[r²SCAN] fcc Cu Σ9 (114)[1-10] symmetrical tilt grain boundary containing N, solute in interstitial positions, 0.92 per nm² of boundary area (remark: a lower structure may exist): minimum N-Cu internuclear distance = 1.95 Å, Q_Bader of solute N = -1.23 e, GB expansion along the plane normal, referenced to the clean GB = 0.08 Å